Computed values

Compound, System, Method, Remark, Partial charge of the attacked tungsten from Bader analysis [e], Bader charge q(O) of the leaving atom [e]
WO₃ glass, "reaction W-O + H2O → W-OH + H-O of one molecule with one W-O bond, one typical site, d(W–O) = 1.94 Å, ∠W–O–W = 121°, attacked W coordination 6 O, leaving O coordination 2 W, molecule not yet present", r2SCAN+rVV10, "a learned potential made the glass; its cells are open ones, with large voids", 3.04, -1.03